Computed values

compound	symmetry	system	theory	remark	energy of formation [eV]
BaIr2B2	I4/mmm	neutral Ba vacancy, 25-atom cell, from the pure elements	PET-OMAD-S (machine-learned potential)	-	2.53
Ca3Ga2Ge2	Immm	neutral missing Ge atom, 35-atom supercell, referenced to the pure elements	DFT (r2SCAN)	-	2.49
Ga6Se5S	P3m1	neutral Ga vacancy (site 6 of 6), 36-atom cell, from the pure elements	DFT (LDA)	doubtful: it includes the strain energy of another functional's geometry	2.68
ScGeSbTe4	Cm	neutral Cu at an interstitial site, 42-atom supercell, referenced to the pure elements	DFT (PBEsol)	-	0.01